Computed values

## Nb2Ti3V4 (P-3m1)
HISS results
density of states within about 0.2 eV of the Fermi level: 0.528 states/eV per atom

## Cr2Mn3Al (P4/mmm)
LDA results
density of states within about 0.2 eV of the Fermi level: 0.726 states/eV per atom

## RbAgBr3 (I4/m), +1% uniaxial strain along [100]
HSE06 results
density of states within about 0.2 eV of the Fermi level: 0.184 states/eV per atom

## SnGeSi4C4 (Cm), at 12 GPa
r²SCAN results
density of states within about 0.2 eV of the Fermi level: 0.076 states/eV per atom

## NbWMoSe6 (P3m1), on the lattice of NbWMoS6
rVV10 results
density of states within about 0.2 eV of the Fermi level: 0.327 states/eV per atom
shear modulus (Hill average): 56.71 GPa
Young's modulus (Hill average): 145.0 GPa
elastic constant C11: 231.3 GPa
elastic constant C12: 75.81 GPa
elastic constant C13: 60.34 GPa

## TiIr2B4 (Immm), on the lattice of TiCo2B4
r²SCAN results
density of states within about 0.2 eV of the Fermi level: 0.340 states/eV per atom

## 2H-NbS2, +2.25% biaxial strain in the (0001) plane, other dimensions held
rev-vdW-DF2 results
density of states within about 0.2 eV of the Fermi level: 0.991 states/eV per atom
energy relative to the unstrained cell: 13.16 meV/atom
mean in-plane stress, positive in tension: 5.008 GPa

## Mn6GaGe (P4/mmm), +1% biaxial strain in the (100) plane
HSEsol results
density of states within about 0.2 eV of the Fermi level: 0.355 states/eV per atom
spin polarisation near the Fermi level: 18.17 %
largest spin moment on one atom: 4.447 μB

## InGa2B2Bi5 (R3m)
vdW-DF results
density of states within about 0.2 eV of the Fermi level: 0.183 states/eV per atom

## HfPdNiGa (F-43m)
optB88-vdW results
density of states within about 0.2 eV of the Fermi level: 0.651 states/eV per atom
mean Fermi velocity: 4.024 10⁵ m/s

## VTe2 (P63mc), at 0.5 GPa
LDA results
density of states within about 0.2 eV of the Fermi level: 0.943 states/eV per atom

## V3Re3Sb2 (R32)
HSE06 results
density of states within about 0.2 eV of the Fermi level: 0.425 states/eV per atom

## ScHfPd4Si2 (Amm2)
PBEsol results
density of states within about 0.2 eV of the Fermi level: 0.441 states/eV per atom
shear modulus (Hill average): 73.04 GPa
Young's modulus (Hill average): 192.3 GPa
Poisson's ratio (Hill average): 0.316
longitudinal speed of sound in a polycrystal: 5.373 km/s
transverse speed of sound in a polycrystal: 2.785 km/s

## Pb2TiBiSe6 (R-3), -3% biaxial strain in the (0001) plane
HSE06 results
density of states within about 0.2 eV of the Fermi level: 0.321 states/eV per atom

## Zn3As2 (P-3m1), on the lattice of Zn3Sb2
WC results
density of states within about 0.2 eV of the Fermi level: 0.266 states/eV per atom

## IrRh4 (I4/m)
BLYP results
density of states within about 0.2 eV of the Fermi level: 1.444 states/eV per atom

## W2Nb (Cmcm)
r²SCAN results
density of states within about 0.2 eV of the Fermi level: 0.403 states/eV per atom

## MnNi6In (P4/mmm)
MS1 results
density of states within about 0.2 eV of the Fermi level: 0.442 states/eV per atom
spin polarisation near the Fermi level: -10.82 %
largest spin moment on one atom: 3.587 μB

## Rh2GeAs (Pmc21)
r²SCAN results
density of states within about 0.2 eV of the Fermi level: 0.172 states/eV per atom

## Y4Pd3Pt (P4/mmm)
r²SCAN results
density of states within about 0.2 eV of the Fermi level: 0.554 states/eV per atom

## Ti4C3O (Cmmm)
AM05 results
density of states within about 0.2 eV of the Fermi level: 0.321 states/eV per atom

## YPd2Pb2 (I4/mmm)
r2SCAN-L results
density of states within about 0.2 eV of the Fermi level: 0.551 states/eV per atom

## Pt8Cd (I4/mmm)
r²SCAN results
density of states within about 0.2 eV of the Fermi level: 0.993 states/eV per atom

## MnFe2PdCo2 (P4mm)
LDA results
density of states within about 0.2 eV of the Fermi level: 0.916 states/eV per atom
spin polarisation near the Fermi level: -60.65 %
largest spin moment on one atom: 3.383 μB